Simulation summary

With LC-ωPBE-D3(BJ)/SMD//B3LYP-D4, we obtain for the breaking of the Zr-O bond by aqueous F⁻ in zirconium silicate modeled as the cluster Zr(OH)3-OSi(OH)3 (3 additional explicit waters, etchant concentration 1 mol/L, via initial coordination of the entering group to the metal) (remark: this method missed its lab check; includes the metal's uptake of water; the metal may hold too few waters; forms with a further bridge, which can be much lower, were left out) a free energy of activation for step 1 (Zr-O bond rupture with Zr-F bond formation) relative to the separate reactants at 25 °C of 4.2 kJ mol⁻¹. Calculations on SiH3Cl(a) → SiH2Cl(a) + H(a) on Si-terminated TaSi2(10-12) predosed to a coverage of 7.9 Br atoms/nm² (cell cross-section 1.53 nm^2) with optB88-vdW//rev-vdW-DF2 (remark: the same calculation in rev-vdW-DF2 missed its lab check on clean surfaces' barriers; the layer has a lower arrangement that the search missed; the surface itself rearranges; may include a further rebuilding of the surface) yield a transition-state energy referenced to the vapor-phase reactant of 0.92 eV. Calculations on the reaction Ni(EtCp)2* + H* → Ni(EtCp)* + EtCpH* on Al-terminated NiAl(100) (EtCpH: 1-ethylcyclopentadiene) with harmonic transition-state theory on rev-vdW-DF2 (remark: this method missed its lab check on barriers; the path may rise further; only an estimate, as no saddle converged) yield a log10 of the forward rate constant in site⁻¹ s⁻¹ at 200 °C and unit coverages of 1.1, a log10 of the forward rate constant in site⁻¹ s⁻¹ at 300 °C and unit coverages of 3.3, a log10 of the forward rate constant in site⁻¹ s⁻¹ at 400 °C and unit coverages of 4.9 and a log10 k_b (s⁻¹ per site, unit coverages) at 300 °C of -24.4. Calculations on Ti substituting for Al in AlN (charge -1, spin 1, about C3v symmetry, nucleus: Al with 4 N at 1.84 to 1.92 Å, 3.22 Å from the atom with the most spin, mean of 3 alike) with r2SCAN on HSE06 geometries (remark: the isotropic part lacks core polarization) yield a ²⁷Al isotropic hyperfine coupling constant of 3.01 MHz and a ²⁷Al dipolar hyperfine coupling b (A_∥ = a_iso + 2b) of -0.28 MHz. Calculations on the exchange reaction SnCl2(g) + SiH(CH3)3(g) → SnHCl(g) + SiCl(CH3)3(g) with CCSD(T)//ωB97X-D3(BJ) (remark: not checked against measurements; its basis overbinds saddles with such heavy atoms, so the barrier is probably too low) yield an enthalpy of activation at 298 K (singlet pathway, from separated reactants) of 62.6 kJ mol⁻¹. Calculations on Al substituting for Zr adjacent to W substituting for Hf in ordered Hf0.5Zr0.5O2 (No. 7) (polar orthorhombic phase, Hf and Zr in alternate (001) planes, charge -2, spin 3/2, about C1 symmetry, nucleus: Al with 6 O at 1.87 to 2.08 Å, part of the defect, 3.62 Å from the atom with the most spin) with HSE06 yield a quadrupole coupling constant C_Q(²⁷Al) of -3.76 MHz, an electric field gradient asymmetry parameter of 0.68, a Voronoi spin population of the atom of 0.010 electrons, a N_s↑ − N_s↓ in the atom's PAW sphere of 0.004 electrons, a p-projected spin magnetization within the atom's PAW sphere of 0.004 electrons and a d contribution to the site's PAW-sphere spin magnetisation of 0.001 electrons. With r2SCAN on HSE06 geometries, we obtain for Au on Si's site next to interstitial vanadium (V, which isn't a vacancy) in diamond cubic Si (Fd-3m) (charge +2, spin 1, about C2v symmetry, nucleus: Si with 4 Si at 2.35 to 2.42 Å and 1 V at 2.77 Å, 2.77 Å from the atom with the most spin, mean of 4 alike) a Voronoi spin population of the atom of 0.057 electrons. With RPBE//rev-vdW-DF2, we obtain for the reaction N2H4* → 2 NH2* on Rh(211) precovered with 1.7 hfac per nm² (1.78 nm² cell, hfac: hexafluoroacetylacetonate) (remark: the layer has a lower arrangement that the search missed; the search may have missed a lower arrangement of the layer; the clean surface's cell may differ in width) a coverage-induced shift of the transition-state energy from its clean-surface value, both relative to the gas phase of -0.30 eV. Calculations on the aqueous oxidation of the Ge-Ge bond of Ge(OGeH3)(GeH3)2-GeH3 (a cluster model of germanium under its native oxide) by peracetic acid (reactants plus 3 explicit H2O, etchant conc. 1 M, multistep oxidative route) with LC-ωPBE-D3(BJ)/SMD//B3LYP-D4 (remark: this method missed its lab check; the change with temperature is unreliable; ωB97M-V's barriers for Ge and SiGe are far above those from measured etch rates) yield a log10(k_Eyring/s⁻¹) per bond at 80 °C with 1 mol/L etchant of -7.7. With rev-vdW-DF2//r2SCAN+rVV10, we obtain for the removal of one surface atom as LaF3(g) on rearranged fluorinated h-La2O3(0001) (with F) plus 0.8 nm⁻² of adsorbed HF (1.20 nm^2 surface supercell) (remark: not checked against measurements; a rebuilt layer, which a real surface needn't reach; an upper bound) an E_rem, lowest value among the sites found, any ligands sourced from the surface of 5.92 eV. With LDA on PBEsol geometries, we obtain for randomly distributed substitutional W on Ta sites in Ta (No. 229) (6.0 for every 100 atomic sites of the perfect crystal) a Fermi-level DOS per atom of 1.1 states/(eV atom). Calculations on an extra Ag atom in amorphous In2O3 (charge +2, mean over cells' lowest sites) with r2SCAN (remark: a learned potential made the glass) yield a QTAIM charge of Ag of 0.86 e and a net spin magnetization of 1 Bohr magnetons. Calculations on an O atom (bonded to 2 Si at 1.63 Å with an angle of 131°; 2.2 Å from the defect's centre; 0.8 Å into the 4H-SiC from the interface) at a Si vacancy (charge -1; spin moment 1 μB; 2.2 Å into the 4H-SiC from the interface) in a stack of SiO2 on 4H-SiC(11-20) with r2SCAN ΔSCF on HSE06 geometries (remark: atoms' shifts narrowly missed their lab check; one small model of the interface; the mean of any spin-split line; includes a wider rearrangement of the stack; atoms move off their sites) yield a ΔBE (O 1s, same atom, with defect minus without) of -0.74 eV. Calculations on As substituting for Si adjacent to Sc substituting for Si in 4H-SiC (4H, Q = 0, Si–C bonds of 1.89–1.90 Å (4 bonds) at one Si site and 1.88–1.89 Å (4 bonds) at the other) with r2SCAN yield a Bader charge of one Si atom 4.0 Å from the defect center of 2.73 e, an average Bader charge of 2 Si atoms 4.1 Å from the defect center of 2.74 e, a Bader charge of one C atom 4.4 Å from the defect center of -2.72 e and a Bader charge of one Si atom 4.6 Å from the defect center of 2.74 e. With HSE06 (partly with r2SCAN force constants) + T-matrix and Boltzmann transport, we obtain for B on In's site in bixbyite In2O3 (Ia-3) (C2-symmetric In site, charge +3, 1 unpaired electron, B relaxed off the site, no free-carrier scattering, 1e20 defects/cm³) (remark: the same calculation in r2SCAN missed its lab check on dopants that give free carriers; the defect's scattering is probably a little low; leaves out scattering by the defect's spin or reorientation) a k_L (T = 300 K, boundary scattering length 20 nm) of 3.05 W/m-K, a k_L (T = 300 K, boundary scattering length 100 nm) of 4.58 W/m-K and a k_L (T = 300 K, boundary scattering length 1000 nm) of 7.33 W/m-K. With r2SCAN+rVV10//rev-vdW-DF2, we obtain for Ru/Si-terminated CsCl-type RuSi(110) precovered with 14.4 Si per nm², with SiH2I2 adsorbed (cell cross-section 0.97 nm^2) (remark: the same calculation in rev-vdW-DF2 missed its lab check on clean surfaces; it may split as it lands; it binds differently on the clean surface) a change in E_ads with respect to the pristine surface (positive = less strongly bound) of 1.54 eV. Calculations on Ir/Au(100), single adatom at a close-packed step with RPBE (remark: the same calculation in r2SCAN+rVV10 missed its lab check on metal adatoms; the adatom is metastable, as it's lower once it enters or rearranges the surface; functionals disagree on its spin) yield an adsorption energy at the base of the step, with respect to an isolated atom (negative means binding) of -3.907 eV. With PBEsol, we obtain for Hf0.25Zr0.75O2 (polar orthorhombic Pca2₁) doped with Sr on 3.12% of the cation sublattice and charge-balanced by vacancies on 1.56% of O sites (zero stress, single Zr24Hf7SrO63 SQS cell, homogeneous polarization switching with polar and spacer layers interchanged) (remark: the same calculation in r2SCAN+rVV10 missed its lab check; real films switch at far lower fields) an intrinsic switching field from the maximum slope of the energy path, forward of 10.5 MV/cm and an intrinsic coercive field for backward switching, from the steepest slope of the energy path of 8.9 MV/cm. With RPBE on rescaled r2SCAN geometries, we obtain for Br trapped at a vacancy in Pd (Fm-3m) (Br next to 12 Pd, including the vacancy's formation, Br taken from HBr with release of H2) (remark: not checked against measurements; run without spin, though r2SCAN would give the crystal moments) a heat of solution without zero-point correction of 1.92 eV and a heat of solution with the ZPE correction calculated in r2SCAN of 1.90 eV. Calculations on Al substituting for Mg adjacent to the H interstitial in MgO (charge +1, spin 1/2, about Cs symmetry, nucleus: Mg with 1 H at 1.87 Å and 6 O at 2.07 to 2.20 Å, 1.87 Å from the atom with the most spin, mean of 2 alike) with DD-PBE0 on HSE06 geometries (remark: this charge is never the stable one; the isotropic part lacks core polarization) yield a ²⁵Mg Fermi contact term a_iso of 2.40 MHz and a b(²⁵Mg) = (A∥ − a)/2 of -0.75 MHz. Calculations on the HCOOH* → HCO* + OH* elementary step on ruthenium (10-15) with 1.2 1,3-cyclohexadiene molecules per square nanometre (1.69 nm² cell, chd: 1,3-cyclohexadiene) with r2SCAN+rVV10//rev-vdW-DF2 (remark: the same calculation in rev-vdW-DF2 missed its lab check on clean surfaces' barriers) yield an activation barrier relative to the adsorbed reactant of 0.47 eV and an E_a of the reverse step, with the products adsorbed apart as the reference of 1.44 eV. With binary-encounter-Bethe (BEB) theory on G0W0 levels//ωB97X-D3(BJ), we obtain for gaseous MoCp(CO)2 (name: dicarbonyl(cyclopentadienyl)molybdenum) (remark: not checked against measurements) a σ_max (total electron-impact ionization) of 24.8 Å² and an electron kinetic energy at the ionisation cross-section peak (E_peak) of 75 eV. Calculations on an O atom (bonded to 3 Ga at 1.88 to 1.89 Å) (the lower in coupling of 2 such) in amorphous Ga-Zn oxide (Ga:Zn = 5:1) (defect-free, quenched sample 6) with HSE06 on r2SCAN geometries (remark: such values missed their lab check; a learned potential made the glass) yield a ¹⁷O NMR quadrupolar coupling parameter C_Q of 5.78 MHz. With optB86b-vdW on r2SCAN geometries, we obtain for vacancy-mediated migration of Mg in Ti2AlN (No. 194) (Al-site substitutional–vacancy pair, vacancy also on the Al site) (remark: the same calculation in r2SCAN missed its lab check) a Q at fixed vacancy concentration of 0.79 eV.